{"compound": "rhombohedral RuCoNi2Si8", "space_group": "R-3m", "method": "PBE", "heat of formation [eV atom⁻¹]": -0.39}
{"compound": "trigonal Rb4IrAuC4", "space_group": "P-3m1", "method": "PET-MAD-S 1.6 (machine-learned potential)", "heat of formation [eV atom⁻¹]": 0.03}
{"compound": "SnSi3Ge4", "space_group": "P-43m", "method": "PBE", "heat of formation [eV atom⁻¹]": 0.07}
{"compound": "BeAgGaS3", "space_group": "P-1", "method": "LDA", "heat of formation [eV atom⁻¹]": -0.65}
{"compound": "monoclinic Al5Ga3PAs7", "space_group": "Cm", "method": "r²SCAN", "heat of formation [eV atom⁻¹]": -0.57}
{"compound": "rhombohedral MgHgTe2", "space_group": "R3m", "method": "PET-OMAD-S (machine-learned potential)", "heat of formation [eV atom⁻¹]": -0.47}
{"compound": "orthorhombic Sn2SiGeO8", "space_group": "Immm", "method": "LDA", "remark": "doubtful: it includes the strain energy of another functional's geometry", "heat of formation [eV atom⁻¹]": -2.21}
{"compound": "Ga8TeSe3S4", "system": "sheet", "method": "PET-OMAD-S (machine-learned potential)", "heat of formation [eV atom⁻¹]": -0.56}